ordered Mg0.5Hg0.5S [No. 31] by r2SCAN+rVV10 => density 5.01 g/cm^3, E_compound − E_competing phases 56 meV/atom, cohesive energy 3.09 eV per atom
ZnBe3Te4 [No. 215] by r2SCAN+rVV10 => density 5.26 g/cm^3, E_compound − E_competing phases 17 meV/atom, cohesive energy 3.38 eV per atom